Simulation summary

formula & space group & functional & remark & result \\
\hline
PbBiReO7 & R-3, #148 & r2SCAN+rVV10 & - & mass per unit volume 7.34 g cm⁻³; energy relative to the most stable decomposition products 87 meV/atom; atomisation energy per atom 4.75 eV/atom \\
⅔ CN + ⅓ As on the C face of 3C-SiC(111) & - & DFT (PBEsol) & counted from the hydrogen-terminated face & induced surface stress -6.38 N/m \\